Computed values

| compound | symmetry | case | theory | remark | result |
|---|---|---|---|---|---|
| WMo$_{8}$ intermetallic | I4/mmm | - | r²SCAN+SOC | - | density of electronic states g(E) within roughly 0.2 eV on either side of the Fermi level 0.539 states/eV per atom |
| Ir$_{3}$PtGa$_{4}$ intermetallic | P4/mmm | - | r²SCAN | - | density of electronic states g(E) within roughly 0.4 eV on either side of the Fermi level 0.234 states/eV per atom |
| 1T-titanium(IV) selenide | - | Mn at the Ti position (MnTi), 1 of 9 replaced | vdW-DF-C09 | doubtful: it includes the strain energy of another functional's geometry | energy of substitution 2.54 eV |
| Mg3Si2 | P43212 | (100) surface, 5.2 Å film | LDA | - | work function Φ 3.99 eV |
| LaNi$_{2}$GeN | Cmcm | (100) surface plane, film 5.5 angstroms in thickness | HSE | - | work function Φ 3.85 eV |
| nickel(II) metavanadate | Amm2 | - | GGA-PBEsol | without LO-TO splitting | highest-frequency Γ mode without LO–TO splitting 1058 1/cm |
| Bi$_{2}$Sb$_{2}$Te$_{3}$ | R$\bar{3}$m | (11$\bar{2}$0) surface plane, film 10.9 angstroms in thickness | LDA | doubtful: it includes the strain energy of another functional's geometry | surface energy per unit area 0.53 J/m² |
| W2GeSi3 | P21/m | - | rMS-RPBEl | - | density of electronic states g(E) within roughly 0.4 eV on either side of the Fermi level 0.143 states/eV per atom |
| Sr$_{2}$Ir$_{2}$Sn intermetallic | C2/c | (100) surface plane, film 9.9 angstroms in thickness | HISS | - | density of electronic states g(E) within roughly 0.2 eV on either side of the Fermi level 0.492 states/eV per atom |
| Ca$_{4}$PdAg intermetallic | P4/mmm | neutral Pd monovacancy (VPd), 24-atom host supercell | r²SCAN | - | mean radial shift ⟨Δr⟩ of the defect's first neighbours (negative if inward) 0.083 Å; largest displacement of a host atom 0.560 Å |
| yttrium platinum silicide (Y$_{2}$PtSi) | P2$_{1}$/m | (001) surface plane, film 14.6 angstroms in thickness | r²SCAN | - | mean nearest-neighbour (NN) spacing 2.785 Å; film thickness measured between the outermost atomic centers 13.24 Å; closest atom–atom distance 2.646 Å |
| VW2Si6 | C222 | neutral C interstitial, 36-atom cell, from the pure elements | mBEEF | doubtful: it includes the strain energy of another functional's geometry | formation enthalpy 4.15 eV |